Calculated properties

FeCo₂Sn₃ [Pmma]; DFT (r2SCAN) (remark: 35% if the elements aren't told apart); percentage area of the main crystallographic form in the equilibrium habit 29 %